Within r2SCAN+SOC, FeC6N6H4 in P21/c is found to have a valence-band spin-splitting energy of 0.00 meV, a linear spin-splitting coefficient for holes of 0.00 eV Å, a CB spin splitting of 0.00 meV and a conduction-band spin-splitting coefficient α of 0.00 eV Å.